* Y2ZrGeSe6 [No. 11]: r2SCAN+rVV10 volume 25.5 Å³/atom
* PtSc2S4 [No. 2]: r2SCAN+rVV10 formation energy -1.60 eV/atom
* BiIn3Te6 [No. 11]: r2SCAN+rVV10 density 5.95 g/cm³, energy above competing phases 28 meV/atom, cohesive energy 2.90 eV/atom
* Hf2Ni5N [No. 147]: DFT-r2SCAN formation energy -0.52 eV/atom
* Y2Fe3RhGe4 [No. 115]: DFT-r2SCAN bulk modulus 117 GPa
* ScTa6Ge [No. 210]: DFT-r2SCAN density 13.93 g/cm³, energy above competing phases 264 meV/atom, cohesive energy 6.95 eV/atom, states at Fermi level 0.99 per eV per atom
* Nb4P3N [No. 194], NM calculation: r2SCAN+rVV10 calculated band gap 0.00 eV
* YNiHfN3 [No. 63]: DFT-r2SCAN calculated band gap 0.00 eV
* MgSiF6 [Pn-3]: DFT-HSE06 calculated least direct gap 10.29 eV
* Ba2Al2O3(O2)2 [No. 5], NM calculation: DFT-r2SCAN density 4.21 g/cm³, cohesive energy 5.42 eV/atom
* HfV2Co [P4/nmm]: DFT-r2SCAN density 9.47 g/cm³, energy above competing phases 149 meV/atom, cohesive energy 5.16 eV/atom, states at Fermi level 0.89 per eV per atom
* V2Ni [No. 139]: DFT-r2SCAN volume 12.6 Å³/atom
* Ti2MoN4 [No. 38]: DFT-r2SCAN density 5.81 g/cm³, cohesive energy 6.20 eV/atom, states at Fermi level 0.17 per eV per atom
* FeHgSn2 [No. 1]: DFT-r2SCAN formation energy 0.05 eV/atom
* GeSeS [Cc]: r2SCAN+rVV10 formation energy -0.35 eV/atom
* PdF2-type cobalt(II) fluoride: r2SCAN+U bulk modulus 128 GPa; vs lab value: CoF2 (P42/mnm): bulk modulus = 102 GPa
* strontium zirconate [No. 14]: DD-r2SCANH with spin-orbit coupling excess of the least direct gap over the band gap by DD-r2SCANH 0.14 eV
* PtSnS2 [No. 63]: r2SCAN+rVV10 density 7.34 g/cm³, energy above competing phases 216 meV/atom, cohesive energy 4.31 eV/atom, states at Fermi level 0.25 per eV per atom
* Ba3LaGaIr2O12 [No. 160], (10-17)-oriented surface: DFT-r2SCAN (remark: perhaps lowered by a distortion) surface energy 0.93 J/m2
* InOsO4 [No. 30]: DFT-r2SCAN shear modulus 81 GPa, Young's modulus 214 GPa
* Ga6Ge [R-3m], no spin: DFT-r2SCAN density 5.08 g/cm³, cohesive energy 2.94 eV/atom, states at Fermi level 0.363 per eV per atom
* CuHfSnO5 [P212121]: r2SCAN+rVV10 density 7.89 g/cm³, energy above competing phases 135 meV/atom, cohesive energy 5.81 eV/atom
* Co2FeAl [No. 225], (110)-oriented surface: DFT-r2SCAN surface energy 2.53 J/m2
* cubic Laves phase TiCo2: DFT-r2SCAN largest atomic moment 1.54 μB, magnetisation 0.64 T, size of the spin polarisation at Fermi level 18 %
* La2Th2Pu [Immm]: r2SCAN+rVV10 largest atomic moment 5.38 μB, magnetisation 0.00 T, size of the spin polarisation at Fermi level 0.00 %, lead of parallel spins over the best other order -59 meV per magnetic atom
* CaAg2HfO4 [No. 57]: DFT-r2SCAN volume 15.4 Å³/atom
* SiO2 [Cmc21], (110) surface: r2SCAN+rVV10 (remark: may be polar) surface energy 1.68 J/m2; vs lab value: SiO2 (phase not stated): mean surface energy = 0.307 J/m² (silica)
* SrCu2O2 [No. 141]: DFT-r2SCAN net magnetic moment 0.00 μB/atom
* alpha-B2O3 [P3121]: derived from diffusion Monte Carlo on cohesion (with LDA's fixed nodes) and from the RPA on formation and cohesion (on r2SCAN's orbitals) shortfall of the RPA's cohesive energy 0.45 eV per atom
* Er(OH)Se [No. 186]: r2SCAN+rVV10 formation energy -2.21 eV/atom
* Sr2MnO3 [Pmn21]: DFT-r2SCAN formation energy -2.59 eV/atom
* Ti9Sn2Si2C6 [P-3m1]: DFT-r2SCAN net magnetic moment 0.00 μB/atom